Relaxed structures from a DFT study of interstitial Na at the threading edge (a-type) dislocation in ZnO (P63mc)

They can include metastable forms and reference structures, such as a clean host or a free molecule. Learned potentials proposed many of the starting structures, and made any amorphous part.

The defect in the perfect supercell (NaO336Zn336, charge +1), relaxed in r2SCAN:
673
Lattice="17.7938 -19.6126 0 21.0291 19.6126 0 0 0 10.4225" pbc="T T T"
Zn 17.794 -17.738 0.02
Zn 22.735 -14.945 0.018
Zn 14.566 -12.147 0.02
Zn 21.021 -12.147 0.02
Zn 16.134 -9.264 0.018
Zn 19.455 -9.263 0.017
Zn 3.281 1.79 0.018
Zn 35.542 1.79 0.017
Zn 33.881 4.667 0.017
Na 17.794 -14.01 0.91
O 17.794 -17.761 1.998
O 16.173 -14.946 1.976
O 19.414 -14.946 1.976
O 22.648 -14.946 1.989
O 11.321 -12.142 1.975
O 14.546 -12.135 1.998
O 17.794 -12.139 1.976
O 21.041 -12.135 1.998
O 24.267 -12.141 1.974
O 9.708 -9.342 1.969
O 12.94 -9.339 1.975
O 16.178 -9.339 1.989
O 19.41 -9.338 1.989
O 22.648 -9.338 1.974
O 25.88 -9.341 1.968
O 8.09 -6.542 1.965
O 11.324 -6.539 1.967
O 14.556 -6.535 1.972
O 17.794 -6.534 1.968
O 21.032 -6.534 1.971
O 24.264 -6.538 1.966
O 27.498 -6.54 1.963
O 30.733 -6.54 1.962
O 6.472 -3.741 1.966
O 9.707 -3.738 1.964
O 12.939 -3.734 1.965
O 16.176 -3.733 1.964
O 19.413 -3.732 1.964
O 22.649 -3.732 1.964
O 25.881 -3.736 1.962
O 29.115 -3.738 1.962
O 32.35 -3.74 1.965
O 1.619 -0.938 1.975
O 4.855 -0.94 1.972
O 8.09 -0.937 1.966
O 11.323 -0.933 1.963
O 14.559 -0.931 1.962
O 17.794 -0.931 1.961
O 21.03 -0.93 1.961
O 24.265 -0.931 1.961
O 27.498 -0.934 1.962
O 30.733 -0.937 1.964
O 33.968 -0.939 1.972
O 37.204 -0.937 1.975
O 3.238 1.867 1.989
O 6.474 1.865 1.968
O 9.708 1.869 1.965
O 12.943 1.871 1.962
O 16.177 1.871 1.96
O 19.412 1.872 1.96
O 22.646 1.872 1.96
O 25.881 1.871 1.961
O 29.114 1.868 1.964
O 32.348 1.865 1.968
O 35.585 1.867 1.989
O 8.092 4.671 1.972
O 11.327 4.672 1.964
O 14.561 4.673 1.961
O 17.795 4.674 1.96
O 21.029 4.674 1.959
O 24.262 4.674 1.961
O 27.496 4.672 1.964
O 30.73 4.67 1.972
O 33.969 4.666 1.989
O 9.706 7.472 1.966
O 12.941 7.473 1.962
O 16.177 7.474 1.96
O 19.411 7.475 1.96
O 22.646 7.475 1.96
O 25.881 7.474 1.962
O 29.116 7.472 1.966
O 11.322 10.272 1.963
O 14.558 10.274 1.961
O 17.794 10.275 1.961
O 21.029 10.276 1.961
O 24.264 10.275 1.962
O 27.501 10.273 1.964
O 16.176 13.075 1.962
O 19.412 13.077 1.963
O 22.647 13.076 1.964
O 25.883 13.074 1.964
O 17.793 15.876 1.966
O 21.029 15.878 1.969
O 24.265 15.875 1.967
Zn 14.549 -15.884 2.628
Zn 21.039 -15.883 2.628
Zn 12.919 -13.076 2.617
Zn 22.669 -13.075 2.616
Zn 11.318 -10.272 2.603
Zn 14.547 -10.256 2.617
Zn 17.794 -10.263 2.628
Zn 21.041 -10.255 2.616
Zn 24.27 -10.27 2.603
Zn 27.502 -10.272 2.594
Zn 9.705 -7.473 2.595
Zn 12.937 -7.465 2.6
Zn 16.176 -7.452 2.602
Zn 19.413 -7.452 2.602
Zn 22.652 -7.464 2.599
Zn 25.883 -7.47 2.593
Zn 29.116 -7.473 2.591
Zn 4.854 -4.674 2.593
Zn 8.091 -4.674 2.593
Zn 11.324 -4.669 2.593
Zn 14.558 -4.659 2.594
Zn 17.795 -4.657 2.593
Zn 21.032 -4.658 2.594
Zn 24.266 -4.666 2.591
Zn 27.498 -4.671 2.59
Zn 30.731 -4.675 2.591
Zn 3.239 -1.878 2.6
Zn 6.478 -1.877 2.595
Zn 9.711 -1.871 2.592
Zn 12.943 -1.863 2.591
Zn 16.178 -1.86 2.589
Zn 19.413 -1.86 2.589
Zn 22.647 -1.861 2.589
Zn 25.88 -1.867 2.589
Zn 29.111 -1.872 2.59
Zn 32.344 -1.877 2.594
Zn 35.583 -1.878 2.599
Zn 1.628 0.913 2.617
Zn 4.87 0.922 2.603
Zn 8.099 0.928 2.594
Zn 11.33 0.935 2.591
Zn 14.562 0.938 2.588
Zn 17.796 0.939 2.588
Zn 21.029 0.939 2.587
Zn 24.262 0.937 2.588
Zn 27.493 0.933 2.59
Zn 30.723 0.928 2.593
Zn 33.953 0.922 2.602
Zn 37.194 0.913 2.617
Zn 6.489 3.726 2.603
Zn 9.717 3.735 2.595
Zn 12.948 3.738 2.59
Zn 16.18 3.74 2.588
Zn 19.412 3.74 2.587
Zn 22.644 3.739 2.588
Zn 25.875 3.737 2.59
Zn 29.105 3.733 2.594
Zn 32.333 3.726 2.602
Zn 8.098 6.538 2.599
Zn 11.329 6.54 2.592
Zn 14.561 6.541 2.588
Zn 17.795 6.541 2.587
Zn 21.028 6.541 2.587
Zn 24.261 6.541 2.589
Zn 27.494 6.539 2.592
Zn 30.724 6.538 2.6
Zn 12.943 9.341 2.59
Zn 16.177 9.341 2.588
Zn 19.411 9.341 2.588
Zn 22.645 9.341 2.589
Zn 25.879 9.34 2.591
Zn 29.113 9.34 2.594
Zn 14.558 12.14 2.59
Zn 17.794 12.14 2.59
Zn 21.028 12.14 2.59
Zn 24.263 12.14 2.591
Zn 27.498 12.14 2.592
Zn 16.174 14.938 2.592
Zn 19.411 14.939 2.594
Zn 22.646 14.939 2.594
Zn 21.029 17.737 2.603
Zn 17.794 -15.958 2.708
Zn 16.108 -13.036 2.708
Zn 19.48 -13.037 2.708
O 14.563 -15.876 4.607
O 21.025 -15.876 4.607
O 12.948 -13.073 4.593
O 22.64 -13.072 4.593
O 11.328 -10.277 4.581
O 14.559 -10.282 4.594
O 17.794 -10.28 4.607
O 21.029 -10.282 4.593
O 24.26 -10.276 4.58
O 27.496 -10.275 4.571
O 9.71 -7.475 4.573
O 12.944 -7.476 4.578
O 16.177 -7.465 4.577
O 19.411 -7.465 4.577
O 22.644 -7.475 4.577
O 25.878 -7.474 4.571
O 29.114 -7.473 4.568
O 4.854 -4.669 4.571
O 8.092 -4.674 4.57
O 11.327 -4.673 4.571
O 14.56 -4.666 4.571
O 17.795 -4.665 4.571
O 21.029 -4.665 4.571
O 24.262 -4.671 4.569
O 27.496 -4.672 4.568
O 30.731 -4.672 4.568
O 3.235 -1.866 4.578
O 6.475 -1.872 4.572
O 9.71 -1.871 4.569
O 12.943 -1.866 4.568
O 16.178 -1.864 4.567
O 19.412 -1.863 4.567
O 22.646 -1.865 4.567
O 25.879 -1.869 4.567
O 29.113 -1.871 4.568
O 32.347 -1.872 4.571
O 35.588 -1.866 4.577
O 1.611 0.936 4.593
O 4.86 0.929 4.578
O 8.093 0.931 4.572
O 11.327 0.934 4.568
O 14.561 0.937 4.566
O 17.795 0.938 4.565
O 21.029 0.938 4.565
O 24.262 0.936 4.566
O 27.495 0.933 4.567
O 30.729 0.931 4.571
O 33.962 0.929 4.578
O 37.211 0.936 4.593
O 6.477 3.731 4.578
O 9.71 3.735 4.571
O 12.944 3.738 4.567
O 16.178 3.739 4.565
O 19.412 3.74 4.565
O 22.645 3.739 4.565
O 25.879 3.737 4.567
O 29.112 3.734 4.571
O 32.345 3.731 4.578
O 8.085 6.537 4.577
O 11.322 6.539 4.569
O 14.559 6.541 4.566
O 17.794 6.542 4.565
O 21.029 6.542 4.565
O 24.264 6.541 4.567
O 27.5 6.539 4.57
O 30.737 6.537 4.578
O 12.939 9.341 4.568
O 16.176 9.342 4.566
O 19.411 9.343 4.566
O 22.647 9.343 4.567
O 25.883 9.341 4.569
O 29.119 9.338 4.572
O 14.557 12.142 4.568
O 17.794 12.144 4.568
O 21.029 12.144 4.568
O 24.265 12.143 4.569
O 27.501 12.141 4.57
O 16.176 14.944 4.57
O 19.411 14.946 4.572
O 22.647 14.946 4.572
O 21.029 17.748 4.581
O 17.794 -15.874 4.652
O 16.18 -13.079 4.652
O 19.408 -13.079 4.652
Zn 22.668 -14.943 5.202
Zn 11.315 -12.14 5.213
Zn 24.273 -12.139 5.213
Zn 9.703 -9.34 5.202
Zn 12.935 -9.335 5.213
Zn 16.166 -9.323 5.202
Zn 19.423 -9.322 5.202
Zn 22.653 -9.334 5.213
Zn 25.885 -9.338 5.201
Zn 8.089 -6.541 5.198
Zn 11.323 -6.537 5.201
Zn 14.555 -6.527 5.202
Zn 17.795 -6.524 5.204
Zn 21.035 -6.525 5.201
Zn 24.266 -6.535 5.2
Zn 27.499 -6.538 5.196
Zn 30.733 -6.541 5.195
Zn 6.474 -3.743 5.198
Zn 9.709 -3.738 5.198
Zn 12.94 -3.73 5.197
Zn 16.177 -3.727 5.197
Zn 19.413 -3.726 5.197
Zn 22.649 -3.728 5.196
Zn 25.881 -3.735 5.195
Zn 29.113 -3.739 5.195
Zn 32.348 -3.743 5.197
Zn 1.62 -0.944 5.213
Zn 4.86 -0.946 5.202
Zn 8.095 -0.939 5.198
Zn 11.327 -0.932 5.196
Zn 14.561 -0.929 5.195
Zn 17.795 -0.927 5.194
Zn 21.03 -0.927 5.194
Zn 24.264 -0.93 5.194
Zn 27.495 -0.935 5.195
Zn 30.727 -0.94 5.197
Zn 33.962 -0.946 5.202
Zn 37.203 -0.944 5.213
Zn 3.245 1.848 5.202
Zn 35.577 1.848 5.203
Zn 6.483 1.86 5.205
Zn 9.714 1.867 5.198
Zn 12.946 1.871 5.195
Zn 16.179 1.873 5.193
Zn 19.412 1.873 5.193
Zn 22.645 1.872 5.193
Zn 25.878 1.87 5.194
Zn 29.108 1.865 5.197
Zn 32.339 1.86 5.204
Zn 8.101 4.669 5.202
Zn 11.331 4.672 5.196
Zn 14.563 4.673 5.194
Zn 17.795 4.674 5.193
Zn 21.028 4.674 5.193
Zn 24.26 4.673 5.194
Zn 27.491 4.671 5.197
Zn 30.721 4.668 5.202
Zn 33.949 4.669 5.203
Zn 9.71 7.472 5.2
Zn 12.943 7.473 5.195
Zn 16.177 7.474 5.194
Zn 19.411 7.475 5.193
Zn 22.645 7.474 5.194
Zn 25.879 7.473 5.196
Zn 29.112 7.472 5.201
Zn 11.324 10.272 5.196
Zn 14.559 10.274 5.194
Zn 17.794 10.274 5.194
Zn 21.028 10.274 5.194
Zn 24.263 10.274 5.195
Zn 27.498 10.273 5.197
Zn 16.175 13.073 5.196
Zn 19.411 13.074 5.196
Zn 22.646 13.073 5.197
Zn 25.882 13.073 5.197
Zn 17.791 15.872 5.201
Zn 21.029 15.872 5.202
Zn 24.266 15.872 5.201
Zn 17.794 -17.768 5.256
Zn 16.163 -14.952 5.274
Zn 19.424 -14.952 5.275
Zn 14.54 -12.132 5.256
Zn 17.794 -12.128 5.275
Zn 21.048 -12.131 5.256
O 17.794 -17.736 7.232
O 22.674 -14.937 7.18
O 11.326 -12.144 7.192
O 14.568 -12.148 7.232
O 21.02 -12.147 7.232
O 24.261 -12.142 7.191
O 9.708 -9.343 7.18
O 12.944 -9.343 7.192
O 16.157 -9.32 7.18
O 19.431 -9.319 7.18
O 22.644 -9.342 7.191
O 25.88 -9.341 7.179
O 8.09 -6.543 7.176
O 11.324 -6.54 7.179
O 14.551 -6.529 7.179
O 17.794 -6.531 7.181
O 21.037 -6.528 7.178
O 24.264 -6.539 7.178
O 27.498 -6.54 7.174
O 30.733 -6.541 7.173
O 6.473 -3.744 7.176
O 9.707 -3.739 7.176
O 12.938 -3.732 7.175
O 16.175 -3.731 7.175
O 19.413 -3.731 7.174
O 22.651 -3.73 7.173
O 25.881 -3.736 7.173
O 29.115 -3.739 7.173
O 32.35 -3.743 7.174
O 1.617 -0.932 7.192
O 4.858 -0.948 7.179
O 8.091 -0.938 7.176
O 11.323 -0.932 7.173
O 14.559 -0.931 7.172
O 17.795 -0.93 7.172
O 21.03 -0.93 7.171
O 24.266 -0.93 7.171
O 27.498 -0.935 7.173
O 30.731 -0.938 7.175
O 33.965 -0.947 7.179
O 37.206 -0.932 7.192
O 3.243 1.839 7.18
O 35.579 1.84 7.181
O 6.476 1.864 7.182
O 9.709 1.868 7.175
O 12.943 1.871 7.172
O 16.178 1.872 7.171
O 19.412 1.872 7.17
O 22.646 1.872 7.171
O 25.88 1.871 7.172
O 29.112 1.867 7.175
O 32.346 1.864 7.182
O 8.1 4.672 7.179
O 11.33 4.673 7.174
O 14.562 4.674 7.171
O 17.795 4.674 7.17
O 21.028 4.674 7.17
O 24.261 4.674 7.171
O 27.493 4.673 7.174
O 30.722 4.671 7.179
O 33.943 4.675 7.181
O 9.705 7.472 7.178
O 12.941 7.473 7.173
O 16.177 7.475 7.171
O 19.412 7.475 7.171
O 22.646 7.475 7.171
O 25.881 7.474 7.174
O 29.117 7.472 7.179
O 11.321 10.272 7.174
O 14.558 10.274 7.172
O 17.794 10.275 7.172
O 21.029 10.276 7.172
O 24.264 10.275 7.173
O 27.5 10.273 7.176
O 16.176 13.075 7.174
O 19.412 13.077 7.174
O 22.646 13.076 7.175
O 25.882 13.074 7.175
O 17.794 15.876 7.178
O 21.029 15.878 7.18
O 24.264 15.876 7.179
O 16.162 -14.952 7.26
O 19.426 -14.953 7.261
O 17.794 -12.126 7.261
Zn 14.5 -15.912 7.764
Zn 21.088 -15.912 7.763
Zn 12.929 -13.079 7.83
Zn 22.659 -13.078 7.829
Zn 11.318 -10.272 7.813
Zn 14.555 -10.263 7.829
Zn 21.033 -10.262 7.829
Zn 24.27 -10.27 7.812
Zn 27.502 -10.272 7.804
Zn 17.794 -10.206 7.763
Zn 9.705 -7.473 7.806
Zn 12.939 -7.467 7.81
Zn 22.65 -7.465 7.809
Zn 25.884 -7.471 7.804
Zn 29.116 -7.473 7.801
Zn 16.17 -7.444 7.809
Zn 19.42 -7.443 7.808
Zn 4.854 -4.674 7.804
Zn 8.092 -4.676 7.803
Zn 11.325 -4.67 7.804
Zn 14.556 -4.656 7.803
Zn 17.795 -4.654 7.803
Zn 21.034 -4.655 7.803
Zn 24.265 -4.667 7.802
Zn 27.497 -4.671 7.801
Zn 30.73 -4.676 7.801
Zn 3.239 -1.876 7.81
Zn 6.481 -1.88 7.804
Zn 9.712 -1.871 7.802
Zn 12.943 -1.862 7.801
Zn 16.178 -1.859 7.8
Zn 19.413 -1.859 7.8
Zn 22.648 -1.86 7.8
Zn 25.879 -1.868 7.8
Zn 29.11 -1.873 7.801
Zn 32.341 -1.88 7.803
Zn 35.583 -1.876 7.809
Zn 1.625 0.923 7.829
Zn 4.873 0.912 7.809
Zn 8.102 0.926 7.804
Zn 11.331 0.935 7.801
Zn 14.563 0.939 7.799
Zn 17.796 0.94 7.799
Zn 21.029 0.94 7.798
Zn 24.261 0.938 7.799
Zn 27.492 0.932 7.801
Zn 30.72 0.926 7.804
Zn 33.949 0.912 7.809
Zn 37.197 0.923 7.829
Zn 6.499 3.728 7.809
Zn 9.721 3.735 7.803
Zn 12.949 3.738 7.8
Zn 16.18 3.74 7.798
Zn 19.412 3.74 7.798
Zn 22.643 3.74 7.798
Zn 25.874 3.738 7.8
Zn 29.101 3.733 7.803
Zn 32.323 3.727 7.809
Zn 8.096 6.538 7.809
Zn 11.328 6.54 7.802
Zn 14.561 6.541 7.799
Zn 17.795 6.541 7.798
Zn 21.028 6.541 7.798
Zn 24.261 6.541 7.8
Zn 27.494 6.539 7.803
Zn 30.726 6.537 7.809
Zn 12.943 9.341 7.801
Zn 16.177 9.341 7.799
Zn 19.411 9.341 7.799
Zn 22.645 9.341 7.8
Zn 25.879 9.341 7.802
Zn 29.113 9.34 7.805
Zn 14.558 12.14 7.801
Zn 17.794 12.14 7.801
Zn 21.028 12.14 7.801
Zn 24.263 12.14 7.802
Zn 27.498 12.14 7.803
Zn 16.174 14.939 7.803
Zn 19.411 14.939 7.805
Zn 22.646 14.939 7.805
Zn 21.029 17.737 7.812
Zn 17.793 -15.881 7.87
Zn 16.174 -13.075 7.87
Zn 19.414 -13.075 7.869
O 21.177 -15.964 9.751
O 12.956 -13.085 9.811
O 22.631 -13.085 9.81
O 11.331 -10.279 9.791
O 14.575 -10.284 9.81
O 21.014 -10.284 9.81
O 24.257 -10.278 9.79
O 27.494 -10.274 9.783
O 17.794 -10.104 9.751
O 9.711 -7.478 9.784
O 12.946 -7.477 9.789
O 22.643 -7.476 9.788
O 25.878 -7.476 9.782
O 29.113 -7.475 9.779
O 16.166 -7.428 9.786
O 19.423 -7.427 9.786
O 4.853 -4.67 9.783
O 8.095 -4.678 9.781
O 11.328 -4.674 9.782
O 14.556 -4.653 9.781
O 17.795 -4.651 9.781
O 21.034 -4.652 9.78
O 24.262 -4.672 9.78
O 27.494 -4.675 9.779
O 30.728 -4.677 9.779
O 3.234 -1.866 9.789
O 6.485 -1.884 9.782
O 9.714 -1.874 9.78
O 12.943 -1.862 9.779
O 16.178 -1.859 9.778
O 19.413 -1.858 9.778
O 22.648 -1.86 9.777
O 25.877 -1.87 9.778
O 29.108 -1.874 9.779
O 32.338 -1.883 9.781
O 35.589 -1.865 9.789
O 1.618 0.95 9.81
O 4.887 0.9 9.787
O 8.105 0.924 9.782
O 11.332 0.934 9.779
O 14.563 0.938 9.777
O 17.796 0.94 9.776
O 21.029 0.94 9.776
O 24.261 0.937 9.777
O 27.49 0.931 9.778
O 30.717 0.923 9.781
O 33.935 0.9 9.786
O 37.205 0.95 9.81
O 35.44 3.649 9.751
O 6.515 3.722 9.786
O 9.724 3.733 9.781
O 12.949 3.738 9.778
O 16.18 3.74 9.776
O 19.412 3.741 9.776
O 22.644 3.74 9.776
O 25.874 3.738 9.778
O 29.097 3.732 9.781
O 32.306 3.722 9.786
O 8.083 6.537 9.788
O 11.322 6.54 9.781
O 14.559 6.542 9.777
O 17.794 6.542 9.776
O 21.029 6.542 9.776
O 24.264 6.542 9.778
O 27.5 6.54 9.781
O 30.738 6.537 9.789
O 12.939 9.341 9.779
O 16.176 9.343 9.777
O 19.412 9.344 9.777
O 22.647 9.343 9.778
O 25.883 9.342 9.78
O 29.121 9.339 9.784
O 14.558 12.142 9.779
O 17.794 12.144 9.779
O 21.029 12.145 9.779
O 24.264 12.143 9.78
O 27.501 12.14 9.781
O 16.176 14.943 9.781
O 19.413 14.947 9.783
O 22.645 14.946 9.783
O 21.029 17.751 9.791
O 17.793 -15.82 9.875
O 16.227 -13.106 9.874
O 19.361 -13.106 9.874
Zn 15.95 -15.074 10.328
Zn 19.636 -15.075 10.323
Zn 17.795 -11.883 10.323
Zn 11.319 -12.141 10.42
Zn 24.268 -12.139 10.419
Zn 9.705 -9.342 10.414
Zn 12.938 -9.339 10.42
Zn 22.65 -9.337 10.419
Zn 25.882 -9.34 10.413
Zn 8.09 -6.545 10.41
Zn 11.322 -6.539 10.412
Zn 14.54 -6.507 10.417
Zn 17.795 -6.508 10.412
Zn 21.049 -6.506 10.417
Zn 24.267 -6.536 10.41
Zn 27.498 -6.54 10.408
Zn 30.732 -6.544 10.407
Zn 6.478 -3.752 10.411
Zn 32.344 -3.752 10.41
Zn 9.709 -3.741 10.409
Zn 12.935 -3.724 10.41
Zn 16.175 -3.721 10.409
Zn 19.415 -3.72 10.408
Zn 22.655 -3.722 10.409
Zn 25.881 -3.736 10.407
Zn 29.112 -3.742 10.407
Zn 4.871 -0.969 10.418
Zn 33.951 -0.969 10.417
Zn 1.618 -0.94 10.42
Zn 8.099 -0.944 10.41
Zn 11.327 -0.931 10.408
Zn 14.56 -0.926 10.406
Zn 17.796 -0.924 10.405
Zn 21.031 -0.925 10.405
Zn 24.265 -0.928 10.406
Zn 27.493 -0.936 10.406
Zn 30.723 -0.945 10.409
Zn 37.205 -0.941 10.42
Zn 6.496 1.853 10.413
Zn 9.719 1.866 10.409
Zn 12.948 1.872 10.406
Zn 16.18 1.874 10.405
Zn 19.412 1.875 10.404
Zn 22.645 1.874 10.404
Zn 25.875 1.871 10.406
Zn 29.102 1.864 10.409
Zn 32.326 1.852 10.413
Zn 8.125 4.672 10.417
Zn 11.34 4.673 10.409
Zn 14.566 4.675 10.406
Zn 17.796 4.675 10.404
Zn 21.027 4.675 10.404
Zn 24.257 4.674 10.406
Zn 27.483 4.673 10.409
Zn 30.696 4.671 10.417
Zn 9.71 7.473 10.411
Zn 12.944 7.474 10.406
Zn 16.178 7.475 10.405
Zn 19.411 7.475 10.404
Zn 22.645 7.475 10.405
Zn 25.878 7.474 10.407
Zn 29.112 7.473 10.411
Zn 11.323 10.271 10.408
Zn 14.559 10.273 10.406
Zn 17.794 10.274 10.405
Zn 21.029 10.275 10.406
Zn 24.263 10.274 10.407
Zn 27.498 10.272 10.409
Zn 16.175 13.072 10.407
Zn 19.411 13.074 10.408
Zn 22.646 13.074 10.408
Zn 25.882 13.072 10.408
Zn 17.793 15.871 10.411
Zn 21.029 15.874 10.413
Zn 24.265 15.871 10.411
